Computed values

DFT-PBE run on CCa4I2Se [C2/m] finished: mean distance from the Se site to its 6 nearest neighbours = 2.963 Å
DFT-PBEsol run on Ba2O6SeSr [R-3], constrained to the Ba2SrTeO6 lattice finished: mean distance from the Se site to its 6 nearest neighbours = 1.850 Å